First-principles data

detailed balance with unit sticking on r2SCAN+rVV10//rev-vdW-DF2 gives SiCl2 adsorbed on Ru/Si-terminated CsCl-type RuSi(110) (remark: the same calculation in rev-vdW-DF2 missed its lab check on binding energies) a log10 of the desorption rate constant in s⁻¹ (200 °C) of -12.9, a log10 of the desorption rate constant in s⁻¹ (300 °C) of -7.7 and a log10 of the desorption rate constant in s⁻¹ (400 °C) of -4.1.

r²SCAN gives the Ni_Hf defect in monoclinic HfO2 (total magnetic moment 1 μB for q = -1 and 2 μB for q = -2) (remark: the spin is unsure; such barriers missed their lab check, and real ones can be far lower) a classical capture barrier from the configuration-coordinate curves (electron capture at charge -1) of 1.21 eV and a Marcus capture barrier (electron capture at charge -1) of 1.42 eV.

ωB97M-V/SMD//B3LYP-D4 with 12 explicit outer waters predicts that the acid dissociation equilibrium [Ru(NH3)(H2O)5]³⁺ ⇌ [Ru(NH3)(OH)(H2O)4]²⁺ + H⁺ in water (remark: this method missed its lab check; the method's mean absolute error on like measurements is 1.6 log units) has a pKa at 25 °C of 2.8 and a standard Gibbs energy of reaction at 25 °C of 16.1 kJ/mol.

PBEsol predicts that the Se_Si defect in Si (net charge +2 e) (remark: from a small supercell, whose images affect the defect strongly) has an on-site force constant of Se (in any direction) of 7.6 eV/Å².

DD-RSH-CAM predicts that the Mo_i defect in Te1 Zn1 (remark: a lower state may be missing; spin-orbit coupling matters here, and is left out; less sure for a partly filled d or f shell; this method missed its lab check) has a transition level above valence band (+2/+1) of 1.04 eV, a transition level below conduction band (+2/+1) of 1.77 eV, a transition level above valence band (+1/0) of 1.71 eV and a transition level below conduction band (+1/0) of 1.10 eV.

PBE0-D3(BJ)//ωB97X-D3(BJ) predicts that dissociative ionization of gas-phase WO3 by electron impact to give WO2⁺ + O + 2e⁻ (remark: not checked against measurements) has a thermochemical threshold energy at 0 K of 14.80 eV.

HSE06 on r2SCAN+rVV10 geometries gives Ga0.75Sc0.25N (wurtzite), La content 16.7% of cation sites (stress-free, Ga28Sc12La8N48 SQS supercell, one configuration) (remark: this method missed its lab check) a calculated band gap (counting any defect levels) of 2.75 eV.

r²SCAN predicts that a Mo atom (bonded to 1 O at 2.32 Å, 8 Mo at 2.57 to 3.19 Å and 1 Hf at 3.46 Å; in the electrode's outer plane) in a stack of monoclinic HfO2(010) between Mo(110) electrodes (remark: one small model of the interface) has a Bader charge of Mo (ground state) of -0.04 e.

r2SCAN+rVV10 on rescaled r2SCAN geometries predicts that O_i diffusion in Os (space group P63/mmc) (remark: the same calculation in r2SCAN missed its lab check on diffusivities; reaching this path from the most stable site may cost more) has a migration barrier for diffusion in three dimensions (without zero-point energy) of 2.33 eV and a migration barrier for diffusion in three dimensions (with zero-point energy from r2SCAN) of 2.29 eV.

r2SCAN-D4//ωB97X-D3(BJ) gives the gas-phase dissociation Hf(NH2)(NMe2) → Hf(NH2) + NMe2 (remark: not checked against measurements) a bond dissociation energy at 0 K of 3.67 eV.

optB88-vdW//rev-vdW-DF2 gives the reaction 2 MoOCl3(g) + 2/3 B2H6(g) → Mo(s) + MoO2Cl2(g) + 4/3 BCl3(g) + 2 H2(g) (remark: this method missed its lab check, putting depositions too far uphill) an electronic reaction energy of -1.28 eV, a reaction free energy with each gas at 1 bar (200 °C) of -2.06 eV, a reaction free energy with each gas at 1 bar (300 °C) of -2.17 eV and a reaction free energy with each gas at 1 bar (400 °C) of -2.29 eV.

RPBE//rev-vdW-DF2 gives the splitting of CH3NH* into CH3* and NH* on the NbSi2(10-12) surface with silicon as the outermost layer (remark: the surface itself rearranges) an activation barrier from the adsorbed reactant of 2.30 eV.

r²SCAN predicts that ZnO:Br (P63mc, [Br] = 1.2×10²¹ cm⁻³, 2.78% of O sites) (neutral dopants in a periodic supercell, undoped r2SCAN lattice parameters, without SOC) (remark: the same calculation in HSE06 missed its lab check) has a calculated change in the band gap on doping (between the host-like band edges) of 0.010 eV.

r2SCAN-D4/SMD//B3LYP-D4 predicts that the aqueous cleavage of the Si-N bond of Si(NH2)3-NH2 (a cluster model of silicon nitride) by acetic acid (3 further explicit waters, etchant at 1 mol/L, associative path) (remark: this method missed its lab check; the change with temperature is unreliable; ωB97M-V's Si-N barriers are far below those from measured etch rates) has a log10 of the Eyring rate per bond in s⁻¹ (80 °C, 1 mol/L of etchant) of 9.2.

PBEsol gives the anatase polymorph of TiO2 with 1 O-site vacancy and substitution of 1 Ti by Zn per 16 formula units (minimum-energy configuration among those sampled, fully optimized, Pm symmetry, axes as in undistorted anatase, ordered a ≤ b) (remark: not checked against measurements; includes local shifts around the defects) a mean polar displacement of Ti along a of 0.000 Å, a mean polar displacement of Ti along b of 0.005 Å and a mean polar displacement of Ti along c of 0.007 Å.

CCSD(T)//ωB97X-D3(BJ) predicts that the SiH⁺ + NSi2H6 + 2e⁻ channel in electron ionization of gas-phase SiH(NSi2H6) (remark: not checked against measurements) has a thermochemical threshold energy at 0 K of 12.61 eV.

LAK on r2SCAN geometries gives an In atom (bonded to 4 O and 1 H; to 5 O without the defect; 2.00 Å from the defect) at an O vacancy holding one H (charge -1; as H on metal; the missing O was bonded to 2 In and 2 Zn; nearest metals Zn at 1.9 Å, In at 2.1 Å, In at 2.1 Å, Zn at 2.5 Å and In at 3.2 Å) in amorphous In-Ga-Zn-O (In:Ga:Zn = 5:1:6) (remark: such values missed their lab check, which had only other elements; a learned potential made the glass; it may ionize in a larger cell; metals trap two of the electrons, and in HSE06 such forms are almost never as stable as charge +1) a quadrupole coupling C_Q of ¹¹⁵In of -250 MHz.

r²SCAN predicts that an O atom (bonded to 2 In, 1 Ga and 1 Zn; 2.54 Å from the defect) at interstitial H (charge -1; as a hydroxyl; nearest metals In at 2.4 Å, In at 2.6 Å, In at 2.6 Å, Ga at 2.7 Å and In at 3.0 Å) in amorphous In-Ga-Zn-O (In:Ga:Zn = 5:1:3) (remark: not checked against measurements; a learned potential made the glass; the structure isn't a minimum in HSE06; it may ionize in a larger cell; metals trap two of the electrons, and in HSE06 such forms are almost never as stable as charge +1; without the cell's charged background, about 0.2 eV higher per unit of positive charge; with the core hole its sign may differ) has an initial-state O 1s binding-energy shift (relative to its element's mean in the defect-free film) of -0.02 eV and an initial-state O 1s binding-energy shift (relative to the same atom without the defect) of 0.01 eV.

transition-state theory on ωB97M-V//r2SCAN+rVV10 gives the reaction W(CO)6 → W(CO)5* + CO at a full inhibitor layer of (dimethylamino)trimethylsilane (bound by SiMe3(NMe2) + H* → SiC3H9* + C2H7N; 2.8 per nm²) on amorphous SiO2 with 4.1 OH per nm² (1.45 nm² cell, gas at 10 Pa) (remark: not checked against measurements; an unconfirmed saddle; one patch of a glass that a learned potential made; the slab has a lower form; with estimated vibrations) a Arrhenius activation energy of the reaction from the adsorbed state (250 °C) of 1.90 eV, a log10 of the rate constant of the reaction from the adsorbed state in s⁻¹ (250 °C) of -6.2, a log10 of the reverse rate constant in s⁻¹ (250 °C) of 7.3 and a log10 of the reaction probability per collision (250 °C) of -18.0.

harmonic transition-state theory on RPBE//rev-vdW-DF2 gives the reaction CH3CH2CH2CH3* → CH3CH2CH2CH2* + H* on Rh(211) (remark: the reactant is unbound in this method, so this means little) a log10 of the forward rate constant in s⁻¹ (200 °C) of 5.2, a log10 of the forward rate constant in s⁻¹ (300 °C) of 6.4 and a log10 of the forward rate constant in s⁻¹ (400 °C) of 7.3.

r2SCAN+rVV10//rev-vdW-DF2 predicts that Ta(CH3)2(NH3)Cl2(ads) → Ta(CH3)2(NH2)Cl2(ads) + H(ads) on ε-TaN(10-11) (N termination) (remark: this method puts whole depositions too far uphill) has a reaction energy (each species adsorbed separately) of -1.17 eV.

binary-encounter-Bethe (BEB) theory on Hartree-Fock orbitals with an ωB97M-V threshold predicts that gaseous ZrF4(NCMe) (name: (acetonitrile)tetrafluorozirconium) (remark: not checked against measurements; its ionization threshold is unsure; Hartree-Fock's electronic state may differ from DFT's) has a total electron-impact ionization cross section at 15 eV of 0.194 Å², a total electron-impact ionization cross section at 20 eV of 1.73 Å², a total electron-impact ionization cross section at 30 eV of 5.70 Å², a total electron-impact ionization cross section at 50 eV of 9.89 Å², a total electron-impact ionization cross section at 70 eV of 11.6 Å² and a total electron-impact ionization cross section at 100 eV of 12.4 Å².

PBE0-D3(BJ)//ωB97X-D3(BJ) gives the gas-phase dissociative electron attachment e⁻ + InMe2(NCO) → InMe(NCO)⁻ + CH3 (remark: not checked against measurements) a thermochemical threshold energy at 0 K of 0.45 eV.

DD-r2SCAN gives interstitial C in β-Si3N4 (space group P63/m) (net spin 0 μB at charge +4 and 1 μB at charge +3) (remark: an unsure charge correction) a transition level above valence band (+4/+3) of 0.54 eV and a transition level below conduction band (+4/+3) of 6.41 eV.